DFT results

monoclinic Pt₃Si, Fe(Pt) defect (site 1 of 3), x_Fe = 16.7%
functional: PBEsol
lattice parameter along the a axis: 7.851 Å
b-axis lattice constant: 7.512 Å
unit-cell parameter c: 5.456 Å
avg. dopant–NN distance (2 neighbors): 2.325 Å
change in average atomic volume: -4.359 %

tetragonal Ir₂SrSi₂ (space group I4/mmm), Ir(Si)[0] defect, 45-atom host supercell, chemical potentials taken from the elemental phases
functional: PBEsol
defect formation energy: 2.61 eV

tetragonal Zn₅Au₂Co (space group I4/mmm), (100)-oriented surface, thickness t = 7.9 Å
functional: HSE06
remark: doubtful: it includes the strain energy of another functional's geometry
surface energy per unit area: 1.11 J/m²

rhombohedral Cd₄NaAs₃ (space group R3̄m), Ga(Cd) defect (4-fold site), 1 in every 16 substituted
functional: r²SCAN
D(E) averaged from about 0.4 eV below to about 0.4 eV above E_F: 0.089 states/eV per atom

monoclinic W₂P₃ (space group C2/m), As(P) defect (site 1 of 3), 1 in every 18 substituted
functional: PET-OMat-S (machine-learned potential)
substitution energy E_sub: 0.72 eV

monoclinic InZn₃Ca₂ (space group Cm), Ga(In) defect, 1 in every 4 substituted
functional: HSE06
D(E) averaged from about 0.4 eV below to about 0.4 eV above E_F: 0.384 states/eV per atom

In2Al3N5 (space group R3m), Er substituting for In (site 2 of 2), 1 in 6
functional: HISS
remark: doubtful
calculated largest eigenvalue gap in the neighborhood of the Fermi level: 2.992 eV
calculated ε(lowest unoccupied) − ε(highest occupied): 2.992 eV

Ta2MnFe (space group P4/mmm)
functional: PBEsol
formation energy from the elements: -0.22 eV per atom

trigonal ordered Rb₀.₅K₀.₅AgTe (space group P3̄m1), (112̄0)-oriented surface, thickness t = 9.5 Å
functional: HSE12s
calculated VBM–CBM gap: 2.32 eV

alpha-quartz GeO₂ (space group P3₁21), Pd(Ge) defect, 1 in every 9 substituted
functional: PBEsol
substitution energy E_sub: 6.87 eV

monoclinic SnNiAuIn (space group C2/m)
functional: MACE-MPA-0 (machine-learned potential)
bulk modulus B_0: 84 GPa

PdSe2 (space group Pa-3), C substituting for Se, 1 in 16
functional: PBEsol
D(E) averaged from about 0.4 eV below to about 0.4 eV above E_F: 0.530 states/eV per atom

trigonal TaHf₃S₇Se (space group P3m1), V(Hf)[0] defect (site 3 of 3), 36-atom supercell
functional: HSE06+D3(BJ)
D(E) averaged from about 0.4 eV below to about 0.4 eV above E_F: 0.215 states/eV per atom

monoclinic MnLi₂TeO₆ (space group C2), Te(Li)[0] defect (6-fold site), 30-atom supercell
functional: PBEsol
total magnetization of the cell: 10 μ_B
largest atomic spin magnetic moment: 3.109 μ_B

tetragonal In₂Mg₄N (space group I4₁/amd), (110)-oriented surface, thickness t = 4.6 Å
functional: PBEsol
D(E) averaged from about 0.2 eV below to about 0.2 eV above E_F: 0.347 states/eV per atom

B2 AlNi (space group Pm3̄m), Cr(Ni) defect, x_Cr = 12.5%
functional: OFR2
D(E) averaged from about 0.4 eV below to about 0.4 eV above E_F: 0.429 states/eV per atom
near-E_F spin polarization: -9.68 %
total magnetization of the cell: 1.102 μ_B
largest atomic spin magnetic moment: 1.180 μ_B

SrZrO3 (space group Pnma)
functional: r²SCAN
m_e*: 0.69 m_e

rhombohedral Zn₂Pt₃ (space group R3̄m), (101̄1)-oriented surface, thickness t = 9.7 Å
functional: LDA
D(E) averaged from about 0.2 eV below to about 0.2 eV above E_F: 0.588 states/eV per atom

AlNb₄C₃ MAX phase, Sn(Al) defect, x_Sn = 12.5%
functional: r2SCAN+SOC
D(E) averaged from about 0.4 eV below to about 0.4 eV above E_F: 0.319 states/eV per atom

cubic ZnRhIrSi (space group F4̄3m), (110)-oriented surface, thickness t = 10.4 Å
functional: HSE06
D(E) averaged from about 0.2 eV below to about 0.2 eV above E_F: 0.290 states/eV per atom

trigonal IrNbRu₃Cu₃ (space group P3m1)
functional: vdW-DF-cx
remark: doubtful: it includes the strain energy of another functional's geometry
mixing enthalpy with respect to P3̄m1 Cu₃Ru₃Ir₂ and P3̄m1 Cu₃Ru₃Nb₂: 10.40 meV per atom

hexagonal PtCaP (space group P6₃/mmc), (112̄0)-oriented surface, thickness t = 8.0 Å
functional: HSE06
calculated VBM–CBM gap: 0.00 eV

monoclinic NbMo₂TiTe₇Se (space group Pm)
functional: rev-vdW-DF2
D(E) averaged from about 0.4 eV below to about 0.4 eV above E_F: 0.698 states/eV per atom
mixing enthalpy with respect to Pmm2 TiMo₂NbSe₈ and Pmm2 TiMo₂NbTe₈: 11.33 meV per atom

tetragonal Al₃Co₂Ti (space group P4/mmm), (110)-oriented surface, thickness t = 7.9 Å
functional: r²SCAN
E_vac − E_F: 4.60 eV